Simulation summary

tetragonal Ti5In4 (#139) was studied in vdW-DF-C09 (remark: doubtful: it includes the strain energy of another functional's geometry), where its formation energy per atom equals -0.1 eV atom⁻¹.

Experiment gives AuCl3 (P21/c) a formation enthalpy of -118.4 kJ/mol (298 K). monoclinic AuCl3 (#14) was studied in PBEsol+D3 (remark: doubtful: it includes the strain energy of another functional's geometry), where its formation energy per atom equals -0.3 eV atom⁻¹.

Within WC, tetragonal Mg3LiCu2 (#123) is found to have a formation energy per atom of -0.1 eV atom⁻¹.

Within r²SCAN+D3(BJ), monoclinic Nb2WSe6 (#12) is found to have a formation energy per atom of -0.8 eV atom⁻¹.

Within HSE06 hybrid DFT, tetragonal Nb8Si (#139) is found to have a formation energy per atom of -0.2 eV atom⁻¹.

orthorhombic LaSc3O6 (#44) was studied in SevenNet-0+D3(BJ) (machine-learned potential), where its formation energy per atom equals -3.6 eV atom⁻¹.

Ti2VAu (Ama2) was studied in PBEsol+SOC (remark: doubtful: it includes the strain energy of another functional's geometry), where its formation energy per atom equals -0.3 eV atom⁻¹.

Within HSE06 hybrid DFT, Sc3SnP2 (P63/mmc) is found to have a formation energy per atom of -1.4 eV atom⁻¹.

tetragonal ordered GeS0.25Se0.5Te0.25 (#123) was studied in r2SCAN meta-GGA, where its formation energy per atom equals -0.1 eV atom⁻¹.

tetragonal TiRhCo2 (#123) was studied in DFT (PBEsol), where its formation energy per atom equals -0.4 eV atom⁻¹.

Within SevenNet-l3i5 (machine-learned potential), rhombohedral CaRhCl6 (#148) is found to have a formation energy per atom of -1.2 eV atom⁻¹.

trigonal BeCd5O6 (#156) was studied in DFT (PBEsol), where its formation energy per atom equals -1.2 eV atom⁻¹.

hexagonal Hf2CTe (#194) was studied in DFT (PBEsol), where its formation energy per atom equals -0.9 eV atom⁻¹.

Within r2SCAN meta-GGA, Mn2SeTe (Cm) is found to have a formation energy per atom of -0.8 eV atom⁻¹.

triclinic Sc4CSeS2 (#2) was studied in PET-OMAD-S (machine-learned potential), where its formation energy per atom equals -1.7 eV atom⁻¹.

tetragonal Zr3RuZn2 (#139) (I4/mmm configuration, 67% heteroatomic pairs) was studied in SG4 (remark: doubtful: it includes the strain energy of another functional's geometry), where its formation energy per atom equals -0.3 eV atom⁻¹.